DFT results

PdZr3 [Pm-3n] by PBE → enthalpy of formation -0.31 eV atom⁻¹
cesium tetraiodomercurate [Fd-3m] by r²SCAN+rVV10 → enthalpy of formation -1.08 eV atom⁻¹
Cl6HgZn2 [P1] by r²SCAN+rVV10 → enthalpy of formation -1.20 eV atom⁻¹
Os3ReTa4 [Im-3m] by PBE → enthalpy of formation -0.27 eV atom⁻¹
disodium cyanamide [C2/m] by r²SCAN → enthalpy of formation -0.58 eV atom⁻¹
Ba2Co3O8 [P-1] by r²SCAN+U → enthalpy of formation -1.62 eV atom⁻¹
Al2Co3Si [P-3m1] by r²SCAN → enthalpy of formation -0.53 eV atom⁻¹
BF5H3P [R3] by r²SCAN+D4 → enthalpy of formation -1.92 eV atom⁻¹
Cd2PdSr5 [Fmmm] by r²SCAN → enthalpy of formation -0.35 eV atom⁻¹
Be2Cu2NiZr [Cmmm] by r²SCAN → enthalpy of formation -0.24 eV atom⁻¹
CdNa2O2 [Pna2_1] by HSE06 → enthalpy of formation -1.16 eV atom⁻¹
P2S6Br2 [C2] by r²SCAN+D4 → enthalpy of formation -0.19 eV atom⁻¹